We ran SCAN on TiSn2GeO8 (P-1) (remark: doubtful: it includes the strain energy of another functional's geometry) and found that its alloy formation enthalpy from the C2/m parent compounds Sn3GeO8 and Ti3GeO8 is 11.00 meV atom⁻¹.